Simulation summary

compound & symmetry & system & functional & theoretical smallest direct gap [eV] & measured \\
\hline
t-zirconia & - & +1.5% uniaxial deformation along [001] & RPBE & 4.229 & ZrO2 (tetragonal, P42/nmc): smallest direct gap = 5.87 eV (film, nanostructure, 5 nm layers in Al2O3 nanolaminate, Al2O3 absorption subtracted, optical transmission and reflection) \\
monoclinic NaLi₃H₈N₄ & C2, monoclinic & under 1.5 GPa & PBE & 3.129 & - \\